DFT results

We ran HISS on ZnCdGe2P3As in P1, no. 1 (with the lattice vectors of ZnCdSi2P3As) and found that its computed band gap is 2.0 eV.

When Ba3ZnCdSb4 in Cm, no. 8 is calculated with r2SCAN+D4+SOC, the formation energy referenced to the C2/m phases of Ba3Zn2Sb4 and Ba3Cd2Sb4 is 6.160 meV/atom.